Crystal & Space group & Method & Result \\
\hline
tetragonal LaZnAlGaSn & #99 & DFT (PBEsol) & formation enthalpy -0.4 eV atom⁻¹ \\
orthorhombic Co3Ir & #71 & r2SCAN meta-GGA & formation enthalpy 0.0 eV atom⁻¹ \\
trigonal SrRhO6Br & #149 & SevenNet-0+D3(BJ) (machine-learned potential) & average volume per atom 14 Å³ per atom \\
HRhS2 & Pmn21 & r²SCAN+D3(BJ) & average volume per atom 16 Å³ per atom \\